First-principles data

Task: estimate the r2SCAN result for the (11-22) surface of Hf2NbMn8Al (P3m1).
Answer: surface energy per unit area 2.02 J m-2

Q: What does r2SCAN give for the (11-20) surface of Lu3Pt4 (R-3)?
A: The surface energy per unit area is 1.40 J m-2.

Q: What does r²SCAN+rVV10 give for Ti2ZrO (001) (Cmmm)?
A: The surface energy per unit area is 2.59 J m-2.

Q: What does r2SCAN give for Cu4Th3P4O2 (001) (I4/mmm)?
A: The surface energy per unit area is 1.16 J m-2.

Task: estimate the r2SCAN result for TaTi2Ge2 (201) (P4/mbm).
Answer: surface energy per unit area 2.02 J m-2

Task: estimate the r2SCAN result for the (110) surface of Mg7ZnSb8F40 (P1).
Answer: surface energy per unit area 0.46 J m-2

Task: estimate the r2SCAN result for Hg7MgCs16I8Br24 (22-1) (Cm).
Answer: surface energy per unit area 0.09 J m-2

Q: What does r2SCAN give for Co3Mn2Th (11-20) (P6/mmm)?
A: The surface energy per unit area is 1.79 J m-2.

Q: What does r2SCAN give for SnCrO2 (0001) (R-3m)?
A: The surface energy per unit area is 0.42 J m-2.

Q: What does r2SCAN give for the (001) surface of MgZr2Be2 (P4/mbm)?
A: The surface energy per unit area is 1.84 J m-2.

Task: estimate the r2SCAN result for the (101) surface of LaNbO3(TeO3) (P-1) (remark: perhaps lowered by a distortion).
Answer: surface energy per unit area 0.65 J m-2

Task: estimate the r2SCAN result for In3Sr7N2 (041) (Cmmm).
Answer: surface energy per unit area 0.60 J m-2

Task: estimate the r²SCAN+rVV10 result for the (100) surface of diaspore (aluminum oxyhydroxide) (Pnma).
Answer: surface energy per unit area 0.96 J m-2
When AlO(OH) (boehmite, Cmcm) is measured, the mean surface energy is 0.5 J/m².

Q: What does r2SCAN give for SnNi16Mn15 (100) (Fm-3m)?
A: The surface energy per unit area is 2.00 J m-2.

Q: What does r2SCAN give for Ti5AuMg4O16 (01-1) (P1)?
A: The surface energy per unit area is 1.10 J m-2.

Q: What does r2SCAN give for Mo7WZr4O32 (011) (P1)?
A: The surface energy per unit area is 0.58 J m-2.

Q: What does r²SCAN+rVV10 give for Bi2InNa3 (10-1) (P2_1/c)?
A: The surface energy per unit area is 0.49 J m-2.

Task: estimate the r2SCAN result for MgBa15O4F24 (20-3) (Cm).
Answer: surface energy per unit area 0.38 J m-2

Q: What does r2SCAN give for the (12-32) surface of Dy2Cu12Ga5 (R-3m)?
A: The surface energy per unit area is 1.40 J m-2.

Task: estimate the r²SCAN+U result for MoSr2O4 (001) (Cmce).
Answer: surface energy per unit area 0.81 J m-2

Q: What does r2SCAN give for orthorhombic perovskite calcium titanate (010)?
A: The surface energy per unit area is 1.15 J m-2.

Q: What does r²SCAN+rVV10 give for Cu3Y7Te12 (001) (P1)?
A: The surface energy per unit area is 0.30 J m-2.

Q: What does r2SCAN give for TaRhSr2O6 (103) (I4/m) (remark: may be polar)?
A: The surface energy per unit area is 1.63 J m-2.

Task: estimate the r²SCAN+U result for SrNi2As2O8 (0001) (R-3) (remark: perhaps lowered by a distortion).
Answer: surface energy per unit area 1.25 J m-2

Q: What does r2SCAN give for Ni3Ge4 (100) (C2/m) (spin-restricted)?
A: The surface energy per unit area is 1.30 J m-2.

Task: estimate the r2SCAN result for PdNiTe (111) (Pnma) (spin-restricted).
Answer: surface energy per unit area 0.79 J m-2

Q: What does r2SCAN give for SnHf3 (100) (I4/mmm)?
A: The surface energy per unit area is 1.70 J m-2.

Q: What does r2SCAN give for Nb5As4 (110) (I4/m)?
A: The surface energy per unit area is 0.92 J m-2.

Q: What does r2SCAN give for Zr2Ca3O7 (110) (Cmc2_1)?
A: The surface energy per unit area is 1.16 J m-2.

Q: What does r2SCAN give for Zn12Mg3PbTe16 (100) (I-4m2)?
A: The surface energy per unit area is 0.27 J m-2.

Task: estimate the r2SCAN result for Sn7PbBe8As12P4 (2-10) (P1) (remark: may be polar).
Answer: surface energy per unit area 0.88 J m-2

Task: estimate the r²SCAN+rVV10 result for InCdAgS3 (101) (C222).
Answer: surface energy per unit area 0.57 J m-2